r2SCAN gives Sn_Ga–F_i in wurtzite gallium(III) nitride (lowest formation energy configuration for each q) (remark: not checked against measurements) a lowest principal value of the defect elastic dipole, q = +1, Fermi energy at the valence-band maximum (expansion positive) of 18.5 eV, an elastic dipole tensor, middle principal component, q = +1, EF at VBM, positive if the defect expands the lattice of 20.8 eV and a largest elastic dipole eigenvalue at charge +1, Fermi energy at the valence-band maximum (positive if the lattice expands) of 25.5 eV.
HSEsol gives Be_Si–Ga_Si in 4H-carborundum (lowest formation energy configuration for each q) (remark: the spin is unsure; not checked against measurements) a lowest principal value of the defect elastic dipole, q = -1, Fermi energy at the valence-band maximum (expansion positive) of -7.7 eV, an elastic dipole tensor, middle principal component, q = -1, EF at VBM, positive if the defect expands the lattice of 8.9 eV and a largest elastic dipole eigenvalue at charge -1, Fermi energy at the valence-band maximum (positive if the lattice expands) of 13.0 eV.
PBEsol predicts that Re on Pt's site next to a vacancy of Pt in Pt (Fm-3m) (in the lowest form on its migration path) (remark: this method missed its lab check) has a lowest principal value of the force dipole tensor (positive when it dilates the crystal) of -14.2 eV, a middle principal value of the elastic dipole tensor Pij (positive = expands the crystal) of -13.3 eV and a largest principal value of the elastic dipole tensor (positive for lattice expansion) of -13.3 eV.
HSE06 gives In_Hf–Ta_Hf in baddeleyite-type hafnium dioxide (lowest formation energy configuration for each q) (remark: not checked against measurements) a minimum principal component of the elastic dipole tensor for q = 0 (positive = expansive) of -2.4 eV, an intermediate eigenvalue of the elastic dipole tensor in charge state 0 (positive for lattice expansion) of -1.9 eV and a largest eigenvalue of the defect force-dipole tensor at charge 0 (positive when the defect expands the lattice) of 0.7 eV.
r2SCAN gives Au on Si's site next to interstitial F in diamond cubic Si (Fd-3m) (in its lowest form at each charge) a lowest principal value of the defect elastic dipole, q = -1, Fermi energy at the valence-band maximum (expansion positive) of -0.3 eV, an elastic dipole tensor, middle principal component, q = -1, EF at VBM, positive if the defect expands the lattice of 11.3 eV and a largest elastic dipole eigenvalue at charge -1, Fermi energy at the valence-band maximum (positive if the lattice expands) of 17.3 eV.
HSE06 gives C_O–Y_Zr in monoclinic zirconium oxide (lowest formation energy configuration for each q) (remark: not checked against measurements) a lowest principal value of the defect elastic dipole, q = +3, Fermi energy at the valence-band maximum (expansion positive) of 10.1 eV, an elastic dipole tensor, middle principal component, q = +3, EF at VBM, positive if the defect expands the lattice of 16.4 eV and a largest elastic dipole eigenvalue at charge +3, Fermi energy at the valence-band maximum (positive if the lattice expands) of 23.7 eV.
HSEsol gives Al on Ge's site next to Al on Ge's site in rutile GeO2 (P42/mnm) (in its lowest form at each charge) (remark: the supercell may bias an open shell's anisotropy; not checked against measurements) a minimum principal component of the elastic dipole tensor for q = 0 (positive = expansive) of -6.6 eV, an intermediate eigenvalue of the elastic dipole tensor in charge state 0 (positive for lattice expansion) of 1.2 eV and a largest eigenvalue of the defect force-dipole tensor at charge 0 (positive when the defect expands the lattice) of 9.4 eV.
DD-r²SCAN gives Be_Ga–Te_As in CuAu-type In0.5Ga0.5As (alloy with ordered site occupancies, energetically preferred defect structure taken separately for each charge) (remark: not checked against measurements) a minimum principal component of the elastic dipole tensor for q = 0 (positive = expansive) of -0.9 eV, an intermediate eigenvalue of the elastic dipole tensor in charge state 0 (positive for lattice expansion) of 0.0 eV and a largest eigenvalue of the defect force-dipole tensor at charge 0 (positive when the defect expands the lattice) of 0.9 eV.
HSE06 gives Mg_In–Si_In in bixbyite indium sesquioxide (lowest formation energy configuration for each q) (remark: not checked against measurements) a minimum principal component of the elastic dipole tensor for q = 0 (positive = expansive) of -16.5 eV, an intermediate eigenvalue of the elastic dipole tensor in charge state 0 (positive for lattice expansion) of -13.0 eV and a largest eigenvalue of the defect force-dipole tensor at charge 0 (positive when the defect expands the lattice) of -8.7 eV.
HSE06 predicts that B_Si–F_O in hafnon (hafnium orthosilicate) (lowest formation energy configuration for each q) (remark: the supercell may bias an open shell's anisotropy; not checked against measurements) has a lowest principal value of the defect elastic dipole, q = +1, Fermi energy at the valence-band maximum (expansion positive) of -6.8 eV, an elastic dipole tensor, middle principal component, q = +1, EF at VBM, positive if the defect expands the lattice of -6.2 eV and a largest elastic dipole eigenvalue at charge +1, Fermi energy at the valence-band maximum (positive if the lattice expands) of 3.8 eV.
HSE06 gives O on P's site next to Zn on Ga's site in zinc-blende GaP (F-43m) (in its lowest form at each charge) (remark: the pair may not be bound; not checked against measurements) a lowest principal value of the defect elastic dipole, q = -2, Fermi energy at the valence-band maximum (expansion positive) of -15.1 eV, an elastic dipole tensor, middle principal component, q = -2, EF at VBM, positive if the defect expands the lattice of -10.2 eV and a largest elastic dipole eigenvalue at charge -2, Fermi energy at the valence-band maximum (positive if the lattice expands) of 2.5 eV.
r2SCAN predicts that Ca_Al–Hf_Al in corundum (aluminium oxide) (lowest formation energy configuration for each q) (remark: not checked against measurements) has a minimum principal component of the elastic dipole tensor for q = 0 (positive = expansive) of 26.9 eV, an intermediate eigenvalue of the elastic dipole tensor in charge state 0 (positive for lattice expansion) of 39.8 eV and a largest eigenvalue of the defect force-dipole tensor at charge 0 (positive when the defect expands the lattice) of 39.8 eV.
DD-r²SCAN gives N_O–v_O in ZrSiO4 (zirconium orthosilicate) (I4_1/amd) (lowest formation energy configuration for each q) (remark: the spin is unsure; the pair may not be bound; not checked against measurements) a lowest principal value of the defect elastic dipole, q = -3, Fermi energy at the valence-band maximum (expansion positive) of 5.4 eV, an elastic dipole tensor, middle principal component, q = -3, EF at VBM, positive if the defect expands the lattice of 8.0 eV and a largest elastic dipole eigenvalue at charge -3, Fermi energy at the valence-band maximum (positive if the lattice expands) of 19.1 eV.
HSE06 gives interstitial P in cubic Sc2O3 (Ia-3) (in the lowest form on its migration path) (remark: a rival form or path lies close; not checked against measurements) a lowest principal value of the defect elastic dipole, q = -1, Fermi energy at the valence-band maximum (expansion positive) of 8.2 eV, an elastic dipole tensor, middle principal component, q = -1, EF at VBM, positive if the defect expands the lattice of 19.1 eV and a largest elastic dipole eigenvalue at charge -1, Fermi energy at the valence-band maximum (positive if the lattice expands) of 33.9 eV.
DD-r²SCAN predicts that Mg_B–H_i in BN (boron nitride) (F-43m) (lowest formation energy configuration for each q) (remark: not checked against measurements) has a minimum principal component of the elastic dipole tensor for q = 0 (positive = expansive) of 27.0 eV, an intermediate eigenvalue of the elastic dipole tensor in charge state 0 (positive for lattice expansion) of 33.0 eV and a largest eigenvalue of the defect force-dipole tensor at charge 0 (positive when the defect expands the lattice) of 33.0 eV.
r2SCAN gives Ge on C's site next to Mg on C's site in C (Fd-3m) (in its lowest form at each charge) a lowest principal value of the defect elastic dipole, q = +1, Fermi energy at the valence-band maximum (expansion positive) of 18.9 eV, an elastic dipole tensor, middle principal component, q = +1, EF at VBM, positive if the defect expands the lattice of 64.2 eV and a largest elastic dipole eigenvalue at charge +1, Fermi energy at the valence-band maximum (positive if the lattice expands) of 68.9 eV.
HSE06 gives Ga_i in cubic yttrium(III) oxide (Ia-3) (ground-state configuration along the migration path) (remark: not checked against measurements) a lowest principal value of the defect elastic dipole, q = +3, Fermi energy at the valence-band maximum (expansion positive) of 13.5 eV, an elastic dipole tensor, middle principal component, q = +3, EF at VBM, positive if the defect expands the lattice of 15.2 eV and a largest elastic dipole eigenvalue at charge +3, Fermi energy at the valence-band maximum (positive if the lattice expands) of 18.4 eV.
r2SCAN predicts that Bi_Sn in rutile stannic oxide (lowest formation energy configuration for each q) (remark: not checked against measurements) has a lowest principal value of the defect elastic dipole, q = -1, Fermi energy at the valence-band maximum (expansion positive) of 14.9 eV, an elastic dipole tensor, middle principal component, q = -1, EF at VBM, positive if the defect expands the lattice of 22.1 eV and a largest elastic dipole eigenvalue at charge -1, Fermi energy at the valence-band maximum (positive if the lattice expands) of 24.8 eV.
HSE06 predicts that Ag_Zn–Li_Zn in wurtzite zinc(II) oxide (lowest formation energy configuration for each q) (remark: the pair may not be bound; not checked against measurements) has a lowest principal value of the defect elastic dipole, q = -2, Fermi energy at the valence-band maximum (expansion positive) of 3.5 eV, an elastic dipole tensor, middle principal component, q = -2, EF at VBM, positive if the defect expands the lattice of 3.7 eV and a largest elastic dipole eigenvalue at charge -2, Fermi energy at the valence-band maximum (positive if the lattice expands) of 4.5 eV.
HSE06 predicts that As on B's site next to Si on B's site in cubic BAs (F-43m) (in its lowest form at each charge) (remark: not checked against measurements) has a minimum principal component of the elastic dipole tensor for q = 0 (positive = expansive) of 20.0 eV, an intermediate eigenvalue of the elastic dipole tensor in charge state 0 (positive for lattice expansion) of 28.9 eV and a largest eigenvalue of the defect force-dipole tensor at charge 0 (positive when the defect expands the lattice) of 33.0 eV.
HSE06 predicts that In on Ge's site next to interstitial F in diamond-cubic Ge (Fd-3m) (in its lowest form at each charge) has a minimum principal component of the elastic dipole tensor for q = 0 (positive = expansive) of 9.1 eV, an intermediate eigenvalue of the elastic dipole tensor in charge state 0 (positive for lattice expansion) of 10.1 eV and a largest eigenvalue of the defect force-dipole tensor at charge 0 (positive when the defect expands the lattice) of 16.3 eV.
DD-r²SCAN predicts that Cl on O's site next to Zn on Ga's site in β-Ga2O3 (C2/m) (in its lowest form at each charge) (remark: not checked against measurements) has a lowest principal value of the defect elastic dipole, q = +2, Fermi energy at the valence-band maximum (expansion positive) of 6.7 eV, an elastic dipole tensor, middle principal component, q = +2, EF at VBM, positive if the defect expands the lattice of 18.4 eV and a largest elastic dipole eigenvalue at charge +2, Fermi energy at the valence-band maximum (positive if the lattice expands) of 22.3 eV.
HSE06 predicts that C_O–S_O in quartz (silicon dioxide) (P3_221) (lowest formation energy configuration for each q) (remark: the supercell may bias an open shell's anisotropy; not checked against measurements) has a lowest principal value of the defect elastic dipole, q = +1, Fermi energy at the valence-band maximum (expansion positive) of -6.5 eV, an elastic dipole tensor, middle principal component, q = +1, EF at VBM, positive if the defect expands the lattice of 1.4 eV and a largest elastic dipole eigenvalue at charge +1, Fermi energy at the valence-band maximum (positive if the lattice expands) of 5.3 eV.
DD-r²SCAN predicts that Y_La–Zr_La in hexagonal lanthanum(III) oxide (P-3m1) (lowest formation energy configuration for each q) (remark: not checked against measurements) has a lowest principal value of the defect elastic dipole, q = -1, Fermi energy at the valence-band maximum (expansion positive) of -12.3 eV, an elastic dipole tensor, middle principal component, q = -1, EF at VBM, positive if the defect expands the lattice of -4.6 eV and a largest elastic dipole eigenvalue at charge -1, Fermi energy at the valence-band maximum (positive if the lattice expands) of -3.1 eV.